| compound | system | functional | remark | result |
|---|---|---|---|---|
| gas-phase silylation Rh(hfac)(CO)2 + SiHCl3 → Rh(SiCl3)(CO)2 + Hhfac | Hhfac: hexafluoroacetylacetone (enol), hfac: hexafluoroacetylacetonate | ωB97X-D3(BJ) | - | bond length r(Rh–O) (reactant 1, reacting bond) 2.05 Å; Rh–O Mayer bond order in the first reactant (reacting bond) 0.74; Rh partial charge in the first reactant (Hirshfeld scheme) 0.25 e; internuclear distance of the reacting H–Si bond in the second reactant 1.47 Å; H–Si Mayer bond order in the second reactant (reacting bond) 0.94 |
| the gas-phase oxygen transfer RhH(CO)3 + N2O → RhH(O)(CO)3 + N2 | - | ωB97X-D3(BJ) | a species has a lower, rearranged form | new Rh–O bond length in the first product 1.81 Å; first-product Mayer bond order for the newly created Rh–O bond 1.42; charge on Rh in the first product from Hirshfeld population analysis 0.31 e |
| the product complex of the gas-phase ligand exchange Rh(hfac)(CO)2 + Zn(C2H5)2 → Rh(C2H5)(CO)2 + Zn(C2H5)(hfac) | singlet; hfac: hexafluoroacetylacetonate | ωB97X-D3(BJ) | - | distance between the Rh and O atoms whose bond is broken in the reaction 3.88 Å; Mayer bond order of the Rh–O bond broken in the reaction 0.00; distance between the Zn and C atoms whose bond is broken in the reaction 2.62 Å; Mayer bond order of the Zn–C bond broken in the reaction 0.21; Rh–C separation for the bond created by the reaction 2.12 Å; Rh-C Mayer bond order (bond formed by the reaction) 0.73 |
| the gas-phase ligand exchange Rh(hfac)(CO)2 + AlCl3 → RhCl(CO)2 + Al(hfac)Cl2 | hfac: hexafluoroacetylacetonate | ωB97X-D3(BJ) | - | bond length r(Rh–O) (reactant 1, reacting bond) 2.05 Å; Rh–O Mayer bond order in the first reactant (reacting bond) 0.74; Rh partial charge in the first reactant (Hirshfeld scheme) 0.25 e; internuclear distance of the reacting Al–Cl bond in the second reactant 2.07 Å; Al–Cl Mayer bond order in the second reactant (reacting bond) 1.27; Hirshfeld charge on Al in the second reactant 0.54 e |
| gas-phase ligand exchange Rh(hfac)(CO)2 + BH3 → RhH(CO)2 + BH2OC(CF3)(CHC(CF3)(O)) | hfac: hexafluoroacetylacetonate | ωB97X-D3(BJ) | - | bond length r(Rh–O) (reactant 1, reacting bond) 2.05 Å; Rh–O Mayer bond order in the first reactant (reacting bond) 0.74; Rh partial charge in the first reactant (Hirshfeld scheme) 0.25 e; internuclear distance of the reacting B–H bond in the second reactant 1.20 Å; B–H Mayer bond order in the second reactant (reacting bond) 0.98; Hirshfeld charge on B in the second reactant 0.18 e |